Calculated properties

With vdW-DF-cx, we obtain for Pt3Ni3Sn2 (P-4m2) (-2.4% uniaxial strain along [110]) (remark: doubtful) an electronic DOS in a window of about ±0.2 eV centered on the Fermi energy of 0.388 states/eV per atom.

Calculations on Sn2SSe (Pmn21) (at 6 GPa) with LDA (remark: without LO-TO splitting) yield a highest-frequency Γ mode without LO–TO splitting of 258 cm^-1.

With PET-OMat-S (machine-learned potential), we obtain for Ge2ScSb3Se8 (C222) a volume per atom of 26.1 Å^3/atom.

With MACE-MPA-0 (machine-learned potential), we obtain for Na2Sb2O3Se (Imm2) a volume per atom of 20.2 Å^3/atom.

Calculations on CsCl-type RuSi (Pm-3m) with r2SCAN yield a shear modulus (VRH average) of 117.2 GPa, a VRH-averaged elastic modulus E of 309.0 GPa and an energy per atom referenced to the P213 structure of 12.08 meV/atom.

With PBEsol, we obtain for CuAuO2 (R-3m) an enthalpy of formation of -0.03 eV/atom.

With PBE, we obtain for FeCo2Sn3 (Cmmm) (+1% uniaxial strain along [100]) an electronic DOS in a window of about ±0.2 eV centered on the Fermi energy of 1.025 states/eV per atom, a spin polarisation near the Fermi level of -54.22 % and a maximum local spin moment of 1.500 μ_B.

Calculations on WMoSi4 (P2) (+1.5% biaxial strain in the (100) plane) with AM05 yield a volume per atom of 13.5 Å^3/atom.